With r2SCAN, we obtain for a Ga atom (bonded to 4 O; 3.58 Å from the defect) at interstitial H (charge -1; as H on metal; nearest metals Zn at 1.6 Å, Zn at 1.7 Å, Ga at 2.7 Å, Zn at 3.0 Å and Ga at 3.5 Å) in a-GaZnO (Ga:Zn = 1:2) (remark: not checked against measurements; a learned potential made the glass; usually not the lowest form at this charge; includes a lasting rearrangement of the glass; without the cell's charged background, about 0.2 eV higher per unit of positive charge; with the core hole its sign may differ) a Ga 1s binding energy shift in the initial-state approximation, relative to the Ga mean in the pristine film of 0.28 eV and an initial-state Ga 1s core-level binding energy shift relative to the same atom in the defect-free structure of 0.04 eV.

With transition-state theory on r2SCAN+rVV10, we obtain for the reaction Si-C + CH3OH → Si-OCH3 + H-C of one molecule with one Si-C bond in amorphous SiOCN with 11% H (modelled as Si40O40N18C10H14) (at one 1.88 Å bond picked as typical, with the attacked Si bonded to 2 O, 1 N and 1 C, and the leaving C to 2 H and 2 Si at angles of 106°, 106° and 129° to the bond) (remark: not checked against measurements; the glass is a bond-switching model; no tunnelling or back reaction) a base-10 logarithm of the ZPE-inclusive rate prefactor in s⁻¹ at 25 °C of 14.8, a common logarithm of the rate constant in s⁻¹ at T = 400 °C, given a molecule neighboring the bond of -0.2, a log10 of the reaction rate per bond in s⁻¹ at 400 °C, in equilibrium with the gas at 1 bar of -9.8, a base-10 logarithm of the ZPE-inclusive rate prefactor in s⁻¹ at 400 °C of 13.8, a common logarithm of the rate constant in s⁻¹ at T = 900 °C, given a molecule neighboring the bond of 5.4 and a log10 of the reaction rate per bond in s⁻¹ at 900 °C, in equilibrium with the gas at 1 bar of -3.7.

With r2SCAN+rVV10//rev-vdW-DF2, we obtain for Rh(CH2CHCHCH)(ads) on Rh(100) (remark: the same calculation in rev-vdW-DF2 missed its lab check) an E_f [reference phases: Rh(s), CH4(g), H2(g)] of 3.71 eV.

Calculations on the reaction N-H* + AlHMe2 → N-AlMe2* + H2 (first ligand exchange) on AlN(10-10), outermost Al atoms each bonded to one NH2, outermost N atoms each bonded to one H (A = 0.93 nm² per surface cell) with RPBE//r2SCAN+rVV10 (remark: not checked against measurements) yield an adsorption energy before reaction (negative if bound) of -0.69 eV, an E(separated products) − E(separated reactants) of -1.18 eV, a reaction energy from separated reactants to separated products, best site found of -1.10 eV and an energy of the adsorbed products relative to the separated reactants, before desorption of -0.01 eV.

With LAK on r2SCAN geometries, we obtain for an O atom (bonded to 3 In; 3.54 Å from the defect) at an O vacancy holding one H (charge -1; as H on metal; the missing O was bonded to 1 In, 1 Ga and 2 Zn; nearest metals Zn at 1.3 Å, Ga at 1.9 Å, Zn at 1.9 Å, In at 2.6 Å and Ga at 3.2 Å) in amorphous InGaZnO4 (cooled at 3 K/ps) (remark: such values missed their lab check; a learned potential made the glass; it may ionize in a larger cell; metals trap two of the electrons, and in HSE06 such forms are almost never as stable as charge +1) a ¹⁷O quadrupole coupling C_Q (eQV_zz/h) of 3.65 MHz.

Calculations on the first transition state in the aqueous cleavage of the Si-C bond of Si(OH)3-CF3 (a cluster model of a low-k film, as made or after a plasma) by HF2⁻ (3 further explicit waters, etchant at 1 mol/L, associative path; at this point: Si-F forms and H transfer) with B3LYP-D4/C-PCM yield a distance between the central Si and the leaving C of 1.954 Å, an imag. freq. (abs. value) of 158 cm^-1, an internuclear distance of the nascent Si–F bond of 2.221 Å and an angle between the incoming and leaving groups at the reaction center of 175 deg.

With RPBE//rev-vdW-DF2, we obtain for AlCl3 adsorbed on Al-terminated RuAl(100) precovered with 1.9 chd per nm² (1.61 nm² cell, chd: 1,3-cyclohexadiene) (remark: the same calculation in rev-vdW-DF2 missed its lab check on clean surfaces; the clean surface's cell may differ in width) an adsorption energy difference from the bare surface (positive if weaker) of 0.27 eV.

With RPBE//rev-vdW-DF2, we obtain for the reaction Ni(Cp)* → Ni(cyclo[CCHCHCHCH])* + H* on Si-terminated NiSi2(111) precovered with 15.6 Ni per nm² (1.15 nm² cell) (remark: it binds differently on the clean surface) a TS energy shift, covered minus clean surface, gas-referenced of -0.34 eV.

With PBEsol, we obtain for the band of the rock of GeH3 bonded to Si (mixed with the motion of the slab's own bonds; 4 modes per cell) at the reacting site after the step Ge2H6(g) → GeH3* + GeH3* (at an adatom and the nearest rest atom (bare Si and bare Si)) on clean Si(111) surface in its 2×2 reconstruction with adatoms (in-plane cell area of 1.5 nm²) (remark: not checked against measurements; the product may have lower forms) an integrated IR absorption intensity per cell, polarised along the surface normal of 0.6 km/mol.

Calculations on the reaction Al(MeCp)(CH3)2* → Al(MeCp)(CH3)* + CH3* on Al-terminated D023-ZrAl3(110) with rev-vdW-DF2 (remark: this method puts whole depositions too far uphill) yield a reaction energy for separately adsorbed reactants and products of -0.08 eV.

With r2SCAN, we obtain for an O atom (bonded to 4 In; to 3 In without the defect; 3.32 Å from the defect) at an O vacancy holding one H (charge -1; as H on metal; the missing O was bonded to 4 In; nearest metals In at 1.6 Å, In at 2.0 Å, In at 2.3 Å, In at 2.7 Å and In at 3.8 Å) in In-Ga-Zn oxide (amorphous, 4:1:1 metal atomic ratio) (remark: such values missed their lab check; a learned potential made the glass; it may ionize in a larger cell; metals trap two of the electrons, and in HSE06 such forms are almost never as stable as charge +1) a ¹⁷O quadrupole coupling C_Q (eQV_zz/h) of 2.52 MHz and a quadrupolar asymmetry parameter η_Q of 0.59.

With r2SCAN on HSE06 geometries, we obtain for a platinum-on-zirconium substitution in monoclinic zirconium oxide (charge +2, spin 1, about C1 symmetry, nucleus: O with 1 Pt at 1.95 Å and 3 Zr at 2.27 to 2.65 Å, 3.02 Å from the atom with the most spin) (remark: a lower, rearranged state exists) a quadrupolar coupling constant χ of oxygen-17 of 6.07 MHz and a local spin population from Voronoi analysis of 0.242 electrons.

Calculations on an As dangling bond (backed by two Ga and one As) with O in place of the As near the interface of Al2O3 on As-terminated GaAs(001) (site in GaAs, distance to interface 2 = 1.2 Å, lower (001) face with As termination, next to Al2O3) with HISS (remark: one site in one model; the same calculation in HSE06 missed its lab check) yield an E(-1/-2) − E_V, with E_V of GaAs of 0.99 eV.

Calculations on the etch step (*F)2(*O)(*OH)2AlF → the surface without it + AlF3(g) (AlF3 leaving; once the site has reacted with 3 HF) on bare α-Al2O3(1-102) (1.22 nm² cell) with rev-vdW-DF2//r2SCAN+rVV10 (remark: not checked against measurements; it's only for a move to another site; the saddle may be that of another motion) yield a reaction barrier height of 1.97 eV and a reverse activation energy from an intermediate of 2.19 eV.

Calculations on thermal ALD of Ir on Ir(100) from Ir(EtCp)(cod), then O3 (doses: 10 Pa for 2 s then 100 Pa for 10 s, with 5 s purges, cod: 1,5-cyclooctadiene) with a mean-field microkinetic model on optB88-vdW//rev-vdW-DF2 (worse than guessing on published processes) (remark: this model missed its lab check; the model has no sink for the precursor's carbon, so any that stays limits growth) yield a lower limit of the ALD temperature window (scanned from 50 to 400 °C) of 250 °C.

Calculations on 2H-WS2 (P63/mmc) substitutionally doped with vanadium to 5.7×10²⁰ cm⁻³ (3.12% of the tungsten sites) (layered bulk, periodic dopants (q = 0), undoped r2SCAN+rVV10 cell, w/o SOC) with LAK on r2SCAN+rVV10 geometries (remark: the same calculation in HSE06 missed its lab check) yield a computed E_g(charged) − E_g(neutral) for the undoped host with as many holes in jellium of 0.003 eV, an optical effective mass m*_opt of the dopant-free host with as many holes and a uniform neutralizing background of 0.744 m₀ and an unscreened plasma energy of the undoped host at the same hole concentration with a jellium background of 1.03 eV.

With RPBE on r2SCAN+rVV10 geometries, we obtain for a shorted capacitor of polar (Pca21) Hf0.5Zr0.5O2 (111) between Rh(111) electrodes (6 cation planes thick, ordered alloy, fcc Rh strained to fit the film, abrupt single-domain model, polarization counted from cubic fluorite, with 1 O removed for each outermost cation at its top interface, polarized toward the top interface) (remark: not checked against measurements) a shift in the top-electrode electron injection barrier, referenced to the stoichiometric interface of -0.72 eV.

Calculations on near-interface C_O plus H in an a-HfO2/a-InGaZnO4 stack (depth in a-InGaZnO4 = 3.1 Å, relative to interface 1) with TASK (remark: one site in one model; the glass itself may hold the carrier; the passivant doesn't stay bonded at the defect; includes a wider rearrangement of the stack; its depth differs with its charge; the same calculation in HSE06 missed its lab check) yield a (+3/-1) charge transition level above the VBM of amorphous InGaZnO4 of 2.16 eV.

With HSE06, we obtain for a defect pair of a tungsten-on-hafnium substitution and a calcium-on-hafnium substitution in baddeleyite-type hafnium dioxide (charge +1, spin 1/2, about C1 symmetry, nucleus: Hf with 7 O at 2.04 to 2.20 Å, 2.09 Å from the atom with the most spin) (remark: this charge is never the stable one; the isotropic part lacks core polarization) an isotropic hyperfine coupling constant of ¹⁷⁷Hf of -21.6 MHz and an axial part (A∥ − A_iso)/2 of the ¹⁷⁷Hf hyperfine tensor of -0.80 MHz.

Calculations on trisilylamine adsorbed on bare bixbyite In2O3(111) (non-dissociative adsorption, θ = 0.56 nm⁻²) with RPBE-D3//r2SCAN+rVV10 (remark: not checked against measurements; at best metastable, as a reacted form is lower in r2SCAN+rVV10) yield an adsorption energy, negative when adsorption is favourable of -0.73 eV.

With RPBE on rescaled rev-vdW-DF2 geometries, we obtain for substitutional Cu at the Si site 3.4 Å below the Si/Ti-terminated TiSi(210) surface (lattice constants b < c < a) (remark: the same calculation in rev-vdW-DF2 missed its lab check on pure metals) a substitution energy E_sub (Cu on the Si site, elemental solid reference states) of 1.33 eV and a solute segregation energy (zero at the corresponding site 5.0 Å deep, negative where this site is more stable) of 0.05 eV.

Calculations on Ga–N bond cleavage in Ga(NH2)2(NH3)-NHGa(NH2)2(NH3) (a cluster model of GaN) by F⁻ in aqueous solution (extra explicit waters: 3, etchant: 1 M, path: new group binds to the metal first) with ωB97M-V/C-PCM//B3LYP-D4 (remark: this method missed its lab check; the metal has fewer neighbors than in many solids, so may react far more easily than its film; the metal may hold too few waters; ωB97M-V's barriers on metals are below measured ones; forms with a further bridge, which can be much lower, were left out) yield an activation free energy at 25 °C (largest rise from the reactants or any earlier minimum) of 53.2 kJ mol⁻¹ and a log10 k (Eyring, per bond, k in s⁻¹, 25 °C, 1 M etchant) of 3.5.

Calculations on the reaction Al(dmae)2* + F* + Hdmae(g) → Al(dmae)3* + HF(g) (dmae = 2-dimethylaminoethoxide) at a top Al atom (originally bonded to 6 F) on (01-12) surface of α-AlF3 at its hexacoordinate site (surface area of 1.92 nm² per cell) with RPBE//r2SCAN+rVV10 (remark: not checked against measurements; a state may be metastable; crowded by its periodic images) yield a ligand-uptake reaction energy of 1.18 eV.

Calculations on a platinum-on-aluminum substitution in AlSb (aluminium antimonide) with DD-RSH-CAM yield a nearest-neighbour distance d_NN of Pt (neighbour: Sb), charge -3 of 2.55 Å and an off-center displacement of Pt (charge state -3) of 0.02 Å.